DFT-r2SCAN predicts that the (121) surface of La5Al3Ti3O18 in P-1 has a surface energy σ of 1.37 J/m2.
DFT-r2SCAN predicts that the (30-31) face of HfTi2 in P6/mmm has a surface energy σ of 2.16 J/m2.
r²SCAN+rVV10 gives the (1 1 0) face of SnTe in P213 a surface energy σ of 0.34 J/m2.
DFT-r2SCAN predicts that the (0 0 1) face of W5B2S in I4/mcm has a surface energy σ of 1.34 J/m2.
DFT-r2SCAN gives the (0 1 0) face of B33 HfNi (NSP calculation) a surface energy σ of 1.81 J/m2.
DFT-r2SCAN gives the (01-13) face of Ti2Al2N in P-3m1 a surface energy σ of 1.35 J/m2.
DFT-r2SCAN predicts that the (10-10) surface of W2Be3Si in P63/mmc has a surface energy σ of 2.56 J/m2.
DFT-r2SCAN predicts that the (3 1 1) face of K3Ge13Si4 in Fd-3m has a surface energy σ of 0.44 J/m2.
DFT-r2SCAN predicts that the (0 0 1) face of Ti3B8O6N8 in P-1 has a surface energy σ of 0.06 J/m2.
DFT-r2SCAN gives the (1 1 1) face of L21 TiMnCo2 a surface energy σ of 2.71 J/m2.
DFT-r2SCAN gives the (0001) surface of NaLiNi2Ga3 in R3m (no spin) a surface energy σ of 0.26 J/m2.
RPBE predicts that the (1 0 3) face of Ga2SnBi2 in I4/mmm (remark: perhaps lowered by a distortion) has a surface energy σ of 0.15 J/m2.
r²SCAN+rVV10 gives the (100) surface of Ca2BeSb2 in I-42d a surface energy σ of 0.75 J/m2.
DFT-r2SCAN gives the (11-21) surface of AgHF2 in P-6m2 (remark: may be polar) a surface energy σ of 0.41 J/m2.
r²SCAN+rVV10 predicts that the (3 1 2) face of Ba4GeTe2 in I-42d has a surface energy σ of 0.59 J/m2.
r²SCAN+rVV10 predicts that the (0 2 3) face of LaYSe3 in Cmcm has a surface energy σ of 0.76 J/m2.
DFT-r2SCAN gives the (0 1 2) face of ordered Ta0.75Nb0.25As in Pmm2 a surface energy σ of 2.18 J/m2.
DFT-r2SCAN predicts that the (111) surface of FeO in C2/c has a surface energy σ of 0.23 J/m2.
DFT-r2SCAN gives the (100) surface of Zr4Ni5Sn4 in P-43m a surface energy σ of 1.82 J/m2.
r²SCAN+rVV10 gives the (111) surface of K6Bi2O in C2/c a surface energy σ of 0.29 J/m2.
DFT-r2SCAN predicts that the (0001) face of LiFeIr3Al in P-6 has a surface energy σ of 1.96 J/m2.
r²SCAN+rVV10 gives the (1 2 1) face of Ag2MgGeS4 in I-4 a surface energy σ of 0.62 J/m2.
r²SCAN+rVV10 predicts that the (1 0 0) face of HfGe7Se16 in P-4 (remark: perhaps lowered by a distortion) has a surface energy σ of 0.55 J/m2.
r²SCAN+rVV10 predicts that the (100) surface of Na2S·5H2O in Cmcm has a surface energy σ of 0.42 J/m2.